Simulation summary

compound & space group & case & functional & remark & net atomic charge of Ti from Bader analysis, defect charge state +1 [e] \\
\hline
cubic Sc2O3 & Ia-3, cubic & titanium interstitial & r²SCAN & this charge state isn't settled & 1.24 \\